[PW91] Pb3Si2C (I-4m2), (100) slab, 4.1 Å film: WF = 4.4 eV